Computed values

[r2SCAN] CuGaCl4 [I-4]: lowest optical phonon at the zone centre (negative if imaginary) = 57.57 cm⁻¹, mean electronic relative permittivity = 3.134, long-wavelength refractive index (mean over directions) = 1.770, birefringence (extraordinary less ordinary index) = 0.067